First-principles data

## SiMe2(NMe2)2 adsorbed on hydroxylated α-Al2O3(0001), with 15.3 bridging OH per nm², undissociated, 0.73 molecules/nm²
HSE06-D3//r2SCAN+rVV10 results
remark: not checked against measurements
adsorption energy (negative if bound): -0.91 eV

## gas-phase reaction Rh(C5Me5)(cod) → Rh(C5Me5) + cod, cod: 1,5-cyclooctadiene
PBE0-D3(BJ) results
remark: not checked against measurements
bond dissociation enthalpy at 298 K: 373.3 kJ/mol
reaction entropy at 298 K and 1 bar: 218 J/(mol K)

## gas-phase reaction Rh(MeCp)(C2H4)2 → Rh(C2H4)2 + MeCp
ωB97M-V//PBE0-D3(BJ) results
remark: not checked against measurements; unsure, as CCSD(T) disagrees
bond dissociation enthalpy at 298 K: 322.9 kJ/mol
Gibbs energy of reaction at 298 K and 1 bar: 261 kJ/mol
Gibbs energy of reaction at 500 K and 1 bar: 218 kJ/mol
Gibbs energy of reaction at 700 K and 1 bar: 176 kJ/mol

## amorphous In-Ga-Zn-O (In:Ga:Zn = 1:3:2), O atom (of a hydroxyl; neighbours Ga at 1.85 Å (which has 4 O), Zn at 2.12 Å (5 O); H at 0.968 Å; 0.97 Å from the defect) at interstitial H (charge +1; as a hydroxyl; nearest metals Ga at 2.4 Å, Zn at 2.5 Å, Zn at 2.8 Å, Zn at 2.9 Å and Zn at 2.9 Å)
HSE06 ΔSCF on r2SCAN geometries results
remark: a learned potential made the glass; without the cell's charged background, about 0.2 eV higher per unit of positive charge
core-level O 1s binding-energy shift (relative to its element's mean in the defect-free film): 1.62 eV

## regular hafnium-oxygen bond near the interface of amorphous HfO2 on amorphous InGa3Zn2O8, 1.6 Å into the amorphous HfO2 from interface 2, total charge 0, reaction: Hf-O + HF → Hf-F + H-O
HISS results
remark: one path at one site in one model; the start was held apart, and is no minimum; a doubtful saddle; no saddle lies above both ends; more than one step, with one saddle converged; not checked against measurements
forward barrier: 0.00 eV

## Si–N bond cleavage by F⁻ in the silicon nitride cluster model Si(NHSiH3)2F-NHSiH3 in aqueous solution, associative pathway, 3 additional explicit waters, etchant concentration 1 mol/L
DLPNO-CCSD(T)/CBS//B3LYP-D4 plus ωB97M-V/SMD solvation results
remark: this method missed its lab check; the change with temperature is unreliable; ωB97M-V's Si-N barriers are far below those from measured etch rates
log10 of the Eyring rate per bond in s⁻¹ (80 °C, 1 mol/L of etchant): -2.1

## low-density non-crystalline InGaZnO4 (mass density 5.24 g/cm³), Ga atom (bonded to 4 O; 3.53 Å from the defect) at an O vacancy holding one H (charge -1; as H on metal; the missing O was bonded to 2 In and 2 Zn; nearest metals In at 1.5 Å, In at 2.1 Å, Zn at 2.5 Å, Zn at 2.6 Å and Ga at 3.9 Å)
LAK on r2SCAN geometries results
remark: such values missed their lab check; a learned potential made the glass; metals trap two of the electrons, and in HSE06 such forms are almost never as stable as charge +1
quadrupole coupling C_Q of ⁷¹Ga: 17.1 MHz

## B-Ta2O5, As substituting for Ta
DD-RSH-CAM results
transition level above valence band (+1/0): 1.82 eV
transition level below conduction band (+1/0): 3.83 eV
transition level above valence band (0/-2): 3.66 eV
transition level below conduction band (0/-2): 1.99 eV

## dissociative electron attachment to gas-phase InH2(NH2) yielding InH(NH2)⁻ + H
B2GP-PLYP-D3(BJ)//ωB97X-D3(BJ) results
remark: not checked against measurements; a structure keeps a stray imaginary mode
thermochemical threshold energy at 0 K: 1.47 eV

## amorphous gallium zinc oxide with an atomic Ga:Zn ratio of 1:1, O atom (bonded to 2 Ga and 1 Zn; 2.73 Å from the defect) (the higher in shift of 2 such) at an O vacancy holding two H (charge 0; as two H on metals; the missing O was bonded to 2 Ga and 2 Zn; nearest metals Ga at 1.9 Å, Zn at 2.3 Å, Zn at 2.7 Å, Zn at 3.0 Å and Ga at 3.0 Å)
r2SCAN results
remark: not checked against measurements; a learned potential made the glass; with the core hole its sign may differ
initial-state O 1s binding-energy shift (relative to its element's mean in the defect-free film): 0.26 eV
initial-state O 1s binding-energy shift (relative to the same atom without the defect): 0.31 eV

## Mg at the Σ = 9 (221)[1-10] symmetric tilt grain boundary in fcc Cu, 1.3 solutes per nm² of boundary
PBEsol results
remark: the same calculation in r2SCAN missed its lab check
segregation energy from its most stable site in bulk Cu (negative if bound) (most stable site): -0.36 eV

## TiN (Fm-3m), (7 -1 1) facet, off-axis (100), non-reconstructed, step termination of second-lowest PBEsol energy at midpoint μ, min. coordination 3 at Ti, N deficiency of 0.5 atoms/period after accounting for bulk and terraces
RPBE on rescaled PBEsol geometries results
remark: not checked against measurements
surface energy (chemical potentials midway between the pure elements' limits): 1.6 J/m2

## polar orthorhombic (Pca21) ZrO2 with Ca on 3.12% of the cation sites and compensating vacancies on 1.56% of the O sites, (001) film, -2% biaxial strain, one Zr31CaO63 SQS
r2SCAN+rVV10 results
effective coordination number of Ca: 5.9
mean bond length of Ca: 2.279 Å
effective coordination number of Zr: 6.7
mean bond length of Zr: 2.128 Å
effective coordination number of O: 3.4
mean bond length of O: 2.128 Å

## zinc-blende Al0.75Sc0.25N co-doped with 4.17% Be on the cation sublattice and 4.17% O on the anion sublattice, fully relaxed, single Al34Sc12Be2N46O2 SQS
HSE06 on r2SCAN+rVV10 geometries results
remark: not checked against measurements
highest filled level relative to the wurtzite phase's (aligned at the anions): -0.16 eV
lowest empty level relative to the wurtzite phase's (aligned at the anions): -0.85 eV

## (101)-oriented α-cristobalite SiO2 with a single-silanol surface concentration of 4.9 × 10¹⁴ cm⁻², C atom (in a molecule with no bond to the surface; bonded to 3 H and C; one of 2 alike) of intact adsorbed acetylacetone (enol), adsorbed at an areal density of 0.61/nm²
HSE06 ΔSCF on r2SCAN+rVV10 geometries results
remark: not checked against measurements
core-level C 1s binding-energy shift (relative to C bonded to 3 H and C in gaseous Hacac, 1.50 Å from its heavy neighbour): -0.03 eV

## zinc-blende AlSb, N substituting for Sb, charge state q = 0
PBEsol (partly with r2SCAN force constants) + T-matrix results
remark: not checked against measurements
resonant phonon-scattering frequency: 2.9 THz